Simulation summary

At the HSE06 ΔSCF on r2SCAN+rVV10 geometries level, a surface Zr atom (bonded to 6 O and H; 0.9 Å below the adsorbate-free surface's top heavy atom) beside intact adsorbed SiH2(NEt2)2 on bare monoclinic ZrO2(-111) (coverage 0.75 per nm²) (remark: its lab check passed, but had no case like this; its calibration, in a metal, may not carry over; less sure for a transition metal in a compound) shows a Zr 3d5/2 BE (vs. E_vac of the adsorbate-free surface, one-point calibration to experiment) of 186.44 eV.